DFT results

formula  space group  case  theory  result
ScZr3Sb2  No. 129  -  DFT-r2SCAN  formation energy -0.79 eV per atom
Ag2MgGeSe4  No. 82  (110) face  DFT-r2SCAN  surface energy 0.50 J/m²